Simulation summary

[r2SCAN+SOC] Ta4Nb2Mo3W3 intermetallic (I4/mmm) (remark: doubtful: it includes the strain energy of another functional's geometry): E_form = -0.12 eV per atom
[r2SCAN+rVV10] PdTeI2 (P21/m) (remark: doubtful: it includes the strain energy of another functional's geometry): E_form = -0.47 eV per atom
[DFT (LDA)] AgCuGa2 intermetallic (I4/mmm) (remark: doubtful: it includes the strain energy of another functional's geometry): E_form = 0.05 eV per atom
[TM] ordered Hg0.25Mg0.75Te0.5Se0.5 (Amm2): E_form = -0.78 eV per atom
[SCAN+rVV10] PdNi2Sn intermetallic (P4/mmm): E_form = -0.22 eV per atom
[BEEF-vdW] sodium manganese selenide (NaMnSe2) (I-4m2): E_form = -0.66 eV per atom
[DFT-r2SCAN] InNiSn intermetallic (P4_2/mmc): E_form = -0.03 eV per atom
[DFT-r2SCAN] HfTi2Ru3 intermetallic (P4/mmm): E_form = -0.83 eV per atom
[DFT-PBEsol] Ti2W2GeSi (P4mm): E_form = -0.40 eV per atom
[DFT-HSE06] CsCdCuSe2 (Cmme): E_form = -0.85 eV per atom
[DFT-HSE06] GeI2Sr4Te (P2/m): E_form = -1.46 eV per atom
[DFT (LDA)] RuAl intermetallic (P4/mmm): E_form = -0.65 eV per atom [measured: RuAl (Pm-3m): formation enthalpy -120 kJ/mol]
[vdW-DF2] titanium ruthenium iridium silicide (Ti4RuIrSi4) (C2/m): E_form = -0.51 eV per atom
[DFT-r2SCAN] In4C2SSe (I-4): E_form = 0.01 eV per atom
[DFT-PBEsol] Zn2TiO4 (Imma) (remark: doubtful: two programs disagree under PBEsol): E_form = -2.18 eV per atom [measured: Zn2TiO4 (spinel, Fd-3m): formation enthalpy -1652.1 kJ/mol (298.15 K)]
[TM] ordered Ba0.5Ca0.5Ge2O5 (P1) (remark: doubtful: it includes the strain energy of another functional's geometry): E_form = -2.17 eV per atom